formula  space group  case  theory  result
CdCu2SiS4  I-42m  -  r²SCAN+rVV10  bulk modulus B 85 GPa
V3KO8  P21/m  -  r²SCAN  shear modulus μ 14 GPa; Young modulus 35 GPa
Ni12VSi3  Im-3m  -  GGA-PBEsol  shear modulus μ 114 GPa; Young modulus 295 GPa
Al2CaC2  P-3m1  (0001) surface  r²SCAN  surface formation energy 1.66 J/m^2